LAK on r2SCAN geometries predicts that an O atom (bonded to 2 In and 2 Zn; to 2 In and 1 Zn without the defect; 2.74 Å from the defect) at interstitial H (charge -1; as H on metal; nearest metals In at 1.8 Å, In at 2.1 Å, Zn at 2.9 Å, In at 3.4 Å and In at 3.5 Å) in low-density a-InGaZnO4 (ρ = 5.53 g/cm³) (remark: such values missed their lab check; a learned potential made the glass; usually not the lowest form at this charge) has an oxygen-17 quadrupolar coupling C_Q of -3.51 MHz.